Calculated properties

1. wurtzite GaN (space group P6<sub>3</sub>mc), zinc at the gallium position next to silicon at the gallium position, defect charge 0, C1 point symmetry: r²SCAN average distance between the defect Si atom and 4 neighboring N atoms 1.777 Å, net spin magnetic moment 0 Bohr magnetons